Computed values

At the B3LYP-D4/C-PCM with no outer waters level, [RuF₃(OH)(H₂O)₂]⁰(aq) (octahedral, triplet) shows a min. bond length (Ru-F) of 1.898 Å, a greatest distance from Ru to a bonded F atom of 1.927 Å, a ruthenium–hydroxide bond length of 1.903 Å, a minimum Ru–O(H2O) bond distance of 2.074 Å and a longest Ru–water bond distance of 2.138 Å.